compound & symmetry & theory & L* (CIELAB colour) & redness (a*) & colour coordinate b* & chroma (C*$_{ab}$) \\
\hline
tetragonal AcIrBeN & P4/nmm & r²SCAN & 78 & -4 & 13 & 14 \\
rhombohedral LaYGeSe & R3m & r2SCAN+rVV10 & 63 & 1 & -2 & 2 \\